Computed values

[RPBE] Si dangling bond with two Ge back bonds and one O back bond near the interface between a HfO2/SiO2 stack and Si0.75Ge0.25(001) strained to the Si lattice constant, 0.4 Å into the Si0.75Ge0.25 from interface 4, the lower (001) face of Si0.75Ge0.25 against SiO2, total charge 0, reaction: Si-H + NH3 → Si-NH2 + H2 (remark: one path at one site in one model; not checked against measurements): initial-state energy relative to the isolated neutral passivated site and gas-phase NH3 = -0.75 eV, E(TS) w.r.t. isolated passivated site (q = 0) + gas-phase NH3 = 1.81 eV
[r2SCAN] three-coordinated Si defect (2 × N, 1 × O neighbors) near the interface of Si(001) with Si2N2O, 3.4 Å into the amorphous Si2N2O from interface 2, total charge 0, reaction: Si-H + NH3 → Si-NH2 + H2 (remark: one path at one site in one model; the bonds that change differ from those named; not checked against measurements): initial-state energy relative to the isolated neutral passivated site and gas-phase NH3 = 0.51 eV, E(TS) w.r.t. isolated passivated site (q = 0) + gas-phase NH3 = 2.88 eV, ΔE of the final state (reference: passivated site alone at q = 0 and free NH3) = 1.92 eV
[HSE06] three-coordinated Si defect (2 × N, 1 × O neighbors) near the interface of Si(001) with Si4O5N2, 1.9 Å into the amorphous Si4O5N2 from interface 1, total charge 0, reaction: Si-H + NH3 → Si-NH2 + H2 (remark: one path at one site in one model; an end point may not be fully relaxed; the path dips below its start; not checked against measurements): initial-state energy relative to the isolated neutral passivated site and gas-phase NH3 = 0.00 eV